First-principles data

| Crystal | Symmetry | Functional | ΔH_mix relative to CsScS2 (R3m) and CsLaS2 (R3m) [meV per atom] |
|---|---|---|---|
| Cs3La2ScS6 | Cm | WC | 21.53 |